Computed values

Task: estimate the r2SCAN+U result for Mn3(AsO4)(OH)4 (space group Pnma).
Answer: nearest-neighbour H–O distance 0.97 Å, nearest-neighbour As–O distance 1.69 Å and nearest-neighbour Mn–O distance 1.92 Å

Q: What does DFT-r2SCAN give for ScGe₂ (space group I4₁/amd, #141)?
A: The smallest germanium–germanium separation d_min is 2.54 Å and the nearest-neighbour Sc–Ge distance is 2.80 Å.

Q: What does DFT-r2SCAN give for BaNi₂P₄ (space group Fddd, #70)?
A: The nearest-neighbour Ni–P distance is 2.20 Å and the nearest-neighbour Ba–P distance is 3.19 Å.

Task: estimate the DFT-r2SCAN result for Na2Zn3SnAs4 (space group Cm).
Answer: nearest-neighbour Zn–As distance 2.38 Å, nearest-neighbour Sn–As distance 2.62 Å and nearest-neighbour Na–As distance 2.96 Å